DFT results

| formula | symmetry | method | energy of mixing from Zn2SeTe and Hg2SeTe in the P3m1 structure [meV/atom] |
|---|---|---|---|
| Hg5Se4Te4Zn3 | Cm | PBEsol | 13.67 |